First-principles data

## ZnZr2 in I4/mmm
r2SCAN results
width of the energy window where the principal components of Re ε differ in sign: 0.00 eV
metric chroma (C*): 1
lightness in CIE L*a*b* colour space: 79
CIE a*: 1
yellowness (b*): -1
minimum plasma energy over polarizations: 3.45 eV

## AgCu2PS4 in I-4, (101) surface
r2SCAN results
remark: may be polar
surface energy σ: 0.46 J/m²

## CrSb2S4Br(20-3) in C2/m
r2SCAN results
surface energy σ: 0.13 J/m²

## MgSnP2 in I-42d
r2SCAN+rVV10 results
highest principal lattice thermal conductivity (LTC) at room temperature from an r2SCAN phonon BTE calculation: 20.30 W/mK

## scheelite-type ReRbO4
r2SCAN results
ρ: 4.93 g/cm^3
E_compound − E_competing phases: -182 meV per atom
cohesive energy of the solid: 5.27 eV/atom
measured: density 4.99 g/cm³ (H0_4)

## Bi5InHg2 in Cm
Meep, on r2SCAN+rVV10 results
image contrast of the mask's dense lines: 93.5 %
reticle-induced offset in best focus between two pitches: 18.0 nm

## wolframite-type MoMnO4 in P2/c, temperature: 300
Boltzmann equation in the hybrid HSE06 results
remark: without scattering by spins
HSE06-BTE ⟨κl⟩ at room temperature: 3.10 W/mK
phonon thermal conductivity κph in the direction where it is lowest, from the Boltzmann equation with HSE06 at room temperature: 1.56 W/mK
max-to-min anisotropy ratio of the phonon thermal conductivity at room temperature from HSE06 BTE calculations: 3.06

## In3AsSe6 in P-1, temperature: 300, grain: 20, mass of: Se, mass: 127.6
Boltzmann equation in r2SCAN+rVV10, with Se's mass set to 127.6 results
orientation-averaged phonon thermal conductivity at room temperature from the Boltzmann transport equation using r²SCAN and a modified mass for one element: 0.80 W/mK
lattice thermal conductivity along the most conductive direction at room temperature (BTE, r2SCAN, atomic mass of one element changed): 1.18 W/mK
r2SCAN BTE phonon thermal conductivity κph in the direction of poorest heat conduction at room temperature, with one element assigned a different mass: 0.52 W/mK
κL,max/κL,min at room temperature (r²SCAN, BTE, mass of one element modified): 2.27
isotopically pure average lattice thermal conductivity at room temperature (r2SCAN, BTE, one element's mass changed): 0.81 W/mK
average phonon linewidth-to-frequency ratio at room temperature from the r2SCAN Boltzmann transport equation with the mass of one element modified: 3.64 %

## ZnNi3 in Pm-3m
r2SCAN results
total magnetic moment per atom: 0.36 Bohr magnetons per atom

## Au3PbO6 in R-3
r2SCAN results
rigidity modulus: 39 GPa
Young's modulus (Y): 104 GPa

## Ag4Sr2Ba in Immm
r2SCAN results
ρ: 5.71 g/cm^3
E_compound − E_competing phases: 5 meV per atom
cohesive energy of the solid: 2.73 eV/atom
DOS(EF): 0.50 per eV per atom

## CoLaSiN in P4/nmm
r2SCAN results
rigidity modulus: 87 GPa
Young's modulus (Y): 220 GPa

## double perovskite OsCoSr2O6 in I4/m
r2SCAN results
total magnetic moment per atom: 0.00 Bohr magnetons per atom

## Co2P2O7 in P21/c
r2SCAN+U results
largest site-resolved magnetic moment: 2.62 μ_B
saturation magnetic polarisation Js: 0.00 T
FM stabilisation energy against the most favourable competing order: -3 meV per magnetic atom

## ZnZr3O in Cmcm
Meep, on r2SCAN+rVV10 results
wire grid polarizer contrast ratio at 193 nm: 17.0 dB
optical transmission through the wire-grid polarizer (WGP) at 193 nm: 27 %

## SnZr2C MAX phase in P6_3/mmc
r2SCAN results
ρ: 7.19 g/cm^3
E_compound − E_competing phases: -17 meV per atom
cohesive energy of the solid: 6.43 eV/atom
DOS(EF): 0.39 per eV per atom
measured: density 7.16 g/cm³ (211 MAX phase, theoretical density from lattice parameters)

## Nb3Ni2Si in Fd-3m
r2SCAN results
volume: 14.4 Å³ per atom

## TaBa3O6 in C2/m
r2SCAN results
rms electron velocity at the Fermi level: 0.96 10⁵ m/s
a-axis plasma energy ħω_p: 0.70 eV
b-axis plasma frequency: 0.65 eV
Drude plasma frequency for E ∥ c: 0.80 eV

## Cu11O26As6 in P-1
r2SCAN+U results
ρ: 5.31 g/cm^3
E_compound − E_competing phases: 24 meV per atom

## ZrCe4O10 in R-3m
r2SCAN+rVV10 results
total magnetic moment per atom: 0.00 Bohr magnetons per atom

## B2 CaO
G0W0@r2SCAN results
calculated minimum direct G0W0 band gap without excitonic effects: 5.81 eV

## Zr5Te6(11-21) in P-3m1
PBEsol results
surface energy σ: 0.84 J/m²

## BiNiTe in Pmn21, (012) surface, no spin
PBEsol results
surface energy σ: 0.54 J/m²

## GaCuBa2 in R3m, gap: HSE06, wavelength: 365, period: 100, width: 30, height: 150
Meep, on r2SCAN results
wire grid polarizer contrast ratio at 365 nm: 10.2 dB
optical transmission through the wire-grid polarizer (WGP) at 365 nm: 58 %